First-principles data

amorphous HfSiO4, reaction Si-O + CH3OH → Si-OCH3 + H-O of one molecule with one Si-O bond, at one 1.6 Å bond picked for a low transition state, with the attacked Si bonded to 4 O, and the leaving O to 2 Si at an angle of 130° to the bond, in the product by r2SCAN+rVV10 (remark: a learned potential made the glass; the molecule splits at another bond first; the attacked bond doesn't fully break) → Bader charge of the attacked Si 3.26 e, Bader charge of the leaving O -1.53 e, Bader charge of the molecule's O -1.40 e, Bader charge of the transferred H 0.67 e
monoclinic HfO2 in P21/c, Ti_Hf–N_i, total spin moment of 0 μB in the -1 charge state and 1 μB in the -2 charge state, with a metastable structure in the -2 charge state by DD-r2SCAN (remark: one charge is never the lowest (negative U); such values missed their lab check) → vertical emission energy if radiative (electron capture at charge -1) 0.98 eV, vertical photoionization energy (electron release from charge -2) 3.19 eV
reaction H2O2* + Cl* → OOH* + HCl* on Mo(110) precovered with 8.9 Cl per nm², lateral cell area: 1.12 nm² by harmonic transition-state theory on r2SCAN+rVV10//rev-vdW-DF2 (remark: the same calculation in rev-vdW-DF2 missed its lab check on clean surfaces' barriers; an adsorbed state may be short-lived; only a state on top of the layer, and a chemisorbed one may have been missed; the saddle has no imaginary mode on a rigid slab; the layer rearranges into a higher form than its reference, and a lower one may exist; may be too fast, as any rise to the separated fragments isn't counted; a reactant or product has no intact minimum) → log10 of the forward rate constant in s⁻¹ (200 °C, per site at unit coverages) 4.3, log10 of the forward rate constant in s⁻¹ (300 °C, per site at unit coverages) 5.4, log10 of the forward rate constant in s⁻¹ (400 °C, per site at unit coverages) 6.1
Ga-Zn-O in the amorphous phase (Ga:Zn at. ratio 2:1), O atom (bonded to 2 Ga and 1 Zn; 2.78 Å from the defect) at an O vacancy holding one H (charge +1; as H on metal; the missing O was bonded to 2 Ga and 1 Zn; nearest metals Ga at 1.7 Å, Zn at 2.0 Å, Ga at 2.5 Å, Zn at 2.9 Å and Ga at 3.1 Å) by r²SCAN (remark: such values missed their lab check; a learned potential made the glass; includes a lasting rearrangement of the glass) → quadrupole coupling C_Q of ¹⁷O 5.19 MHz, field-gradient asymmetry η 0.43
β-Ga2O3, Ca_Ga–In_Ga, charge 0, spin 1/2, on the Ga site with 6 O at a mean 2.00 Å and the Ga site with 6 O at a mean 2.00 Å, about C1 symmetry, nucleus: Ga with 6 O at 1.93 to 2.06 Å, 2.06 Å from the atom with the most spin by HSE06 → quadrupole coupling eQVzz/h of ⁶⁹Ga 16.3 MHz, field-gradient asymmetry η 0.89, net spin on the atom (in its Voronoi cell) -0.005 electrons, net s spin on the atom (in its PAW sphere) -0.003 electrons, net p spin on the atom (in its PAW sphere) -0.005 electrons
SiO2/4H-SiC(11-20) stack, O atom (bonded to 3 Si at 1.71 to 1.90 Å; 2.3 Å from the defect's centre; 0.5 Å into the 4H-SiC from the interface) at a Si vacancy (charge +2; 2.2 Å into the 4H-SiC from the interface) in a stack by HSE06 ΔSCF (remark: atoms' shifts narrowly missed their lab check; one small model of the interface; includes a wider rearrangement of the stack; atoms move off their sites; includes this model's interface dipole) → core-level O 1s binding-energy shift (relative to the mean line inside the amorphous SiO2 without the defect) 1.78 eV
amorphous mixed oxide of indium, gallium and zinc in the atomic proportions 5:1:3, In atom (bonded to 5 O; to 6 O without the defect; 2.47 Å from the defect) at an O vacancy (charge +2; the missing O was bonded to 3 In and 1 Zn; nearest metals Zn at 2.1 Å, In at 2.5 Å, In at 2.6 Å, In at 2.8 Å and Zn at 3.1 Å) by r²SCAN (remark: such values missed their lab check, which had only other elements; a learned potential made the glass; includes a lasting rearrangement of the glass) → quadrupole coupling C_Q of ¹¹⁵In -219 MHz, field-gradient asymmetry η 0.59
clean TiN(100), O atom (in CO; bonded to C) of the adsorbed product of the step W(CO)6 → W(CO)5* + CO*, adsorbate coverage of 0.86 per nm² by r2SCAN+rVV10 (remark: the program warned about the relaxation's electronic state; the product may have lower forms) → bond length O-C 1.13 Å, height above the adsorbate-free surface's top heavy atom 3.2 Å
fluorine-passivated Si(100)-2×1 surface with a single F on every dimer atom, N atom (bonded to 2 C and Hf, and to Si of the surface) of intact adsorbed HfCp(NMe2)3, adsorbate coverage of 0.85 per nm² by HSE06 ΔSCF on r2SCAN+rVV10 geometries (remark: not checked against measurements; partly dissociated, with a bond stretched by over 18%; at best metastable, as a reacted form is lower) → core-level N 1s binding-energy shift (relative to N bonded to 2 C and Hf in gaseous HfCp(NMe2)3, a mean over 3 such atoms) 2.17 eV
clean Cu2O(111), surface Cu atom (bonded to H and O; 1.0 Å below the adsorbate-free surface's top heavy atom; one of 2 alike) beside reacted SiH4 (split into SiH3 (on Cu and O) and H (on Cu)), adsorbate coverage of 0.81 per nm² by r2SCAN ΔSCF on r2SCAN+rVV10 geometries (remark: its lab check passed, but had no case like this; another termination may be more stable; the surface is metastable, as it has a lower form; includes a rearrangement of the slab; other products may be lower; less sure for a transition metal in a compound) → core-level Cu 2p3/2 binding-energy shift (relative to the substrate's own line) 0.39 eV, initial-state part of the Cu 2p3/2 shift (relative to the substrate's own line) -0.09 eV, final-state (screening) part of the Cu 2p3/2 shift (relative to the substrate's own line) 0.48 eV
HF2⁻-mediated Sn–O bond scission in the SnO2 model cluster Sn(OH)3-OSn(OH)3 in water, 3 additional explicit waters, etchant concentration 1 mol/L, via initial coordination of the entering group to the metal by LC-ωPBE-D3(BJ)/SMD//B3LYP-D4 (remark: this method missed its lab check; includes the metal's uptake of water; the metal may hold too few waters; forms with a further bridge, which can be much lower, were left out) → Gibbs energy of the product complex relative to the separated reactants (25 °C) -127.0 kJ/mol
(1-102)-oriented α-phase Al2O3 (initially adsorbate-free) with 2 Cl substituted per O removed, at 1.6 O removed per nm², reaction O(surface) + 2 HCl(g) → 2 Cl(surface) + H2O(g), A = 1.22 nm² per surface cell by r2SCAN+rVV10 (remark: not checked against measurements; a rebuilt layer, which a real surface needn't reach) → mean reaction energy (from zero up to this coverage) -1.27 eV, mean reaction energy (from 0.8 per nm² up to this coverage) -1.41 eV
polar orthorhombic (Pca21) ZrO2 with Er on 6.25% of the cation sites and compensating vacancies on 1.56% of the O sites, (001) film at -2% biaxial strain, one quasi-random Zr30Er2O63 cell, uniform polarization reversal through the tetragonal structure by r²SCAN (remark: the same calculation in r2SCAN+rVV10 missed its lab check; real films switch at far lower fields) → intrinsic coercive field from the path's steepest slope (forward) 7.6 MV/cm, intrinsic coercive field from the path's steepest slope (backward) 5.9 MV/cm
the aqueous cleavage of the Si-O bond of Si(OH)F2-OSiH3 (a cluster model of SiO2) by OH⁻, 6 further explicit waters, etchant at 1 mol/L, associative path by ωB97M-V/C-PCM//B3LYP-D4 (remark: this method missed its lab check) → Gibbs energy of the reactant complex relative to the separated reactants (25 °C) -36.3 kJ/mol, Gibbs energy of the first transition state relative to the separated reactants (Si-O forms, 25 °C) 0.0 kJ/mol, Gibbs energy of the first intermediate relative to the separated reactants (adduct, 25 °C) -2.7 kJ/mol, Gibbs energy of the second transition state relative to the separated reactants (3 H transfers, 25 °C) 9.9 kJ/mol, Gibbs energy of the second intermediate relative to the separated reactants (adduct, 25 °C) -58.0 kJ/mol, Gibbs energy of the third transition state relative to the separated reactants (Si-O breaks, 25 °C) 2.4 kJ/mol
Si–O bond-breaking reaction of H3PO4 with the hafnium silicate cluster SiF3-OHf(OH)3 in water, microsolvated by 3 extra waters, 1 mol/L etchant, associative route by ωB97M-V/SMD//B3LYP-D4 (remark: this method missed its lab check; includes the metal's uptake of water; the metal may hold too few waters; forms with a further bridge, which can be much lower, were left out) → Gibbs energy of the reactant complex relative to the separated reactants (25 °C) -63.2 kJ/mol, Gibbs energy of the first transition state relative to the separated reactants (Si-O forms, 25 °C) -38.3 kJ/mol, Gibbs energy of the first intermediate relative to the separated reactants (adduct, 25 °C) -62.0 kJ/mol, Gibbs energy of the second transition state relative to the separated reactants (H transfer, 25 °C) -22.3 kJ/mol, Gibbs energy of the second intermediate relative to the separated reactants (adduct, 25 °C) -42.2 kJ/mol, Gibbs energy of the third transition state relative to the separated reactants (Si-O breaks, 25 °C) -8.9 kJ/mol
elementary step CHCHCHCCHCH* + * → CHCHCCHCCH* + H* on Rh(100) by r2SCAN+rVV10//rev-vdW-DF2 (remark: not checked against measurements) → reaction energy (each species adsorbed separately) -0.33 eV